HfSiC2 [P63mc] by PET-OMat-S (machine-learned potential) -> lowest zone-center optical phonon frequency (negative if imaginary) 35.21 cm-1
LaZrZn2Sb2 [P-3m1, No. 164] by GGA-PBEsol -> lowest zone-center optical phonon frequency (negative if imaginary) 73.90 cm-1
NiPtAg2O4 [P2/m, No. 10] by PET-OMat-S (machine-learned potential) (remark: without LO-TO splitting) -> ω_max(Γ) 611 cm-1
Si4C3Ge [I-42m], at 7.5 GPa by r²SCAN -> atomic volume 12.0 Å^3/atom
Ti2BN [Cmcm, No. 63] by HSE -> density of states within about 0.2 eV of the Fermi energy 0.227 states/eV per atom
In2Al2N3P [Cm] by BEEF-vdW (remark: without LO-TO splitting) -> ω_max(Γ) 659 cm-1
Ti2TaSi6 [C222, No. 21] by r²SCAN -> formation energy -0.51 eV per atom
CuCdInS3 [Cm, No. 8] by PET-OMAD-S (machine-learned potential) -> formation energy -0.54 eV per atom
Si5CGe4 [I-4m2, No. 119], at p = 12 GPa by r²SCAN (remark: without LO-TO splitting) -> ω_max(Γ) 601 cm-1
PtF3 [R-3c, No. 167] by BLYP -> lowest zone-center optical phonon frequency (negative if imaginary) 109.3 cm-1
KAgAu2Se2 [C2/m, No. 12] by GGA-PBEsol -> orientationally averaged effective hole mass (harmonic average) 0.405 m_e, GH 8.09 GPa, Hill-averaged Young's modulus 20.89 GPa, Hill-averaged Poisson ratio 0.292, longitudinal sound speed in the polycrystalline material 1.971 km s⁻¹
Hg3Zn2Te5 [I-4m2] by GGA-PBEsol -> GH 16.95 GPa, Hill-averaged Young's modulus 45.15 GPa, C11 71.51 GPa, C12 25.19 GPa, C13 37.91 GPa, C33 58.27 GPa